First-principles data

We ran LDA on a sheet of InSbSTe2 (Pm) (1 layer) (remark: doubtful) and found that its conduction band minimum below the vacuum level is 5.13 eV.
We ran BEEF-vdW on the monoclinic potassium ditungstate (010) surface (P21/c) (20.6 Å slab) and found that its conduction band minimum below the vacuum level is 3.15 eV.